First-principles data

With r2SCAN meta-GGA, we obtain for Br on O's site in α-quartz SiO2 (P3221) (charge +1) a Bader charge of Si (mean over 2 atoms 2.3 Å from the defect's centre) of 3.14 e, a Bader charge of O (mean over 2 atoms 2.9 Å from the defect's centre) of -1.61 e, a Bader charge of O (mean over 2 atoms 3.0 Å from the defect's centre) of -1.62 e, a Bader charge of O (mean over 3 atoms 3.1 Å from the defect's centre) of -1.61 e, a Bader charge of O (mean over 3 atoms 3.2 Å from the defect's centre) of -1.61 e and a Bader charge of O (one atom 3.3 Å from the defect's centre) of -1.62 e.

Calculations on a surface Si atom (bonded to 3 N, and to C of the adsorbate; 0.2 Å below the adsorbate-free surface's top heavy atom; one of 2 alike) beside reacted ZnEt2 (split into C2H5Zn (on N and Si) and C2H5 (on Si)) on pristine (0001) facet of β-phase Si3N4 (at a coverage of 0.67/nm²) with r2SCAN on r2SCAN+rVV10 geometries (remark: the surface is metastable, as it has a lower form; other products may be lower) yield a Bader charge of Si (ground state) of 2.98 e, a Bader charge of Si (with the core hole, counting its charge) of 2.65 e and a range of the initial-state Si 2p3/2 shifts over the like atoms (highest less lowest) of 0.21 eV.